Calculated properties

With GGA-PBEsol, we obtain for Pd8Te (I4/mmm, tetragonal) (ε_[001] = -1%, uniaxial) (remark: without LO-TO splitting) a highest optical phonon frequency at Γ of 193 cm^-1. With EAM (force field), we obtain for L10 NiPd (P4/mmm, tetragonal) (remark: without LO-TO splitting) a highest optical phonon frequency at Γ of 254 cm^-1. Calculations on Ba2Au3Ga (Pmm2, orthorhombic) with r2SCAN meta-GGA (remark: without LO-TO splitting) yield a highest optical phonon frequency at Γ of 175 cm^-1. Calculations on B2 NiAl (Pm-3m) (+2% uniaxial strain along [110], other dimensions held) with r2SCAN meta-GGA (remark: without LO-TO splitting) yield a highest optical phonon frequency at Γ of 311 cm^-1.